Calculated properties

Measurements on unstrained MnCl2 (scacchite, R-3m) find a density of 2.988 g/cm³ (298 K, X-ray diffraction). MnCl2 (space group C2/m) (-1% biaxial strain in the (001) plane) was studied in rev-vdW-DF2, where its unit-cell edge length a equals 6.243 Å, its cell length b equals 3.612 Å, its unit-cell edge length c equals 6.209 Å, its crystal density equals 3.170 g/cm3, its average nearest-neighbor distance equals 2.514 Å and its distance from chlorine to the closest atom in its first coordination shell equals 2.514 Å.

Measurements on unstrained Mo5Si3 (I4/mcm) find a density of 8.14 g/cm³ (X-ray). Measurements on unstrained Mo5Si3 (W5Si3 type, I4/mcm) find a = 9.648, c = 4.913 Å. Within GGA-PBEsol, tetragonal Mo5Si3 (space group I4/mcm) (+1.5% biaxial strain in the (110) plane) is found to have a unit-cell edge length a of 9.636 Å, a unit-cell edge length c of 4.943 Å, a crystal density of 8.165 g/cm3, an average nearest-neighbor distance of 2.514 Å, a distance from molybdenum to the closest atom in its first coordination shell of 2.469 Å and a distance from Mo to its farthest first-shell neighbor of 3.265 Å.